1. NaSbO3 (Im-3): r²SCAN formation energy from the elements -1.73 eV/atom
2. VF2 (I4_1/amd): r²SCAN formation energy from the elements -2.92 eV/atom
3. Ba3CuGe5 (P-62m): r2SCAN+rVV10 formation energy from the elements -0.61 eV/atom
4. PrTiO2N (Pna2_1): GGA-PBE formation energy from the elements -2.61 eV/atom